DFT results

Within r2SCAN meta-GGA, a freestanding 3.11 nm thick membrane with (110) surface orientation, made of tetragonal Al2 Cu1 in I4/mcm, tetragonal (29-atomic-layer slab with two Al-terminated surfaces, each cleaved 1.35 Å above the underlying Al layer, top side carrying an ordered N adlayer of 4.9 × 10¹⁴ atoms/cm²) (remark: this method missed its lab check on elements' work functions) is found to have a mean work function φ (upper and lower surfaces) of 4.55 eV.
The fluorine–germanium complex (F_O–Ge_Al) in alpha-Al₂O₃ (charge +1, spin 1/2, about C1 symmetry, nucleus: O with 3 Al at 1.85 to 1.98 Å and 1 Ge at 2.13 Å, 2.13 Å from the atom with the most spin) was studied in DD-PBE0 on HSE06 geometries (remark: this charge is never the stable one), where its Fermi contact hyperfine coupling a_iso of ¹⁷O equals -73.2 MHz, its ¹⁷O dipolar hyperfine coupling T (A∥ = a_iso + 2T) equals -14.6 MHz, its C_Q(¹⁷O) equals 2.49 MHz and its N↑ − N↓ in the atom's Voronoi cell equals 0.088 electrons.
an isolated slab with 8 metal-atom layers built from bulk ferroelectric Pca21 HfO₂ in the (011) orientation (P ∥ c, 1 O²⁻ per 37 Å² moved from the −P face to the +P face) was studied in r2SCAN+rVV10 (remark: not checked against measurements; the bare film is only metastable; it may have no barrier to the lower form; only metastable), where its shift in bulk-based ionization potential from the bare-slab value (averaged over both surfaces) equals 0.17 eV.
Within HSE06 on r2SCAN geometries, an isolated Mg atom dissolved in a-SiOₓ of composition x = 1.75 (defect charge 0, energetically preferred site of each cell, arithmetic mean over cells) (remark: not checked against measurements; the glass is a bond-switching model) is found to have a dissolution energy with respect to a free Mg atom of -0.52 eV.